Calculated properties

1. Sn2ZrHfSe8, 2D slab, +1.2% in-plane uniaxial strain perpendicular to the shortest lattice vector: DFT-PBEsol transverse in-plane strain ε_trans -0.218 %
2. SnZr2Hf2S10 (space group P-3m1), under biaxial strain of -0.75% in the (0001) plane: PBE0@PBE calculated smallest direct gap 3.205 eV
3. ordered Mg0.5Cd0.5S (space group R-3m), -2.4% strain applied along the [11-20] axis: GLLB-SC (remark: doubtful) me* 0.33 mₑ
4. Pb2LaNbO6 (space group Pmm2), -2% uniaxial strain along [001]: DFT-PBEsol (remark: doubtful) directional harmonic mean hole mass ⟨1/mh*⟩⁻¹ 0.917 mₑ
5. VZn2AsO7 (space group C2/m), C2/m-type order, 100% pairs of dissimilar atoms: PET-OMat-S (machine-learned potential) bulk modulus B0 110 GPa
6. Ruddlesden-Popper strontium orthostannate (space group I4/mmm), under biaxial strain of -2% in the (100) plane: DFT-PBEsol directional harmonic mean hole mass ⟨1/mh*⟩⁻¹ 1.316 mₑ, energy difference ΔE with respect to the unstrained lattice 11.30 meV/atom, mean biaxial stress (tension positive) -6.215 GPa
7. H2CdGeO4 (space group Pm), under biaxial strain of +0.5% in the (001) plane: DFT-PBEsol calculated smallest direct gap 1.398 eV
8. ordered Cd0.5Zn0.5S (space group P3m1), in the unit cell of CdZnSe2: PBE0 calculated bandgap 2.58 eV
9. TiSSe (space group R3m): DFT-PBE calculated bandgap 0.00 eV
10. ScLuLa2O6 (space group Pm), in the unit cell of La2LuYO6: DFT-PBE calculated bandgap 3.88 eV
11. ordered W0.75Mo0.25N (space group P3m1): PET-OMat-S (machine-learned potential) frequency of the lowest Γ-point optical mode (negative values denote imaginary frequencies) 48.75 cm⁻¹
12. ordered ZnS0.5Se0.5 (space group P-4m2): MACE-MPA-0 (machine-learned potential) V/N 21.9 Å³ per atom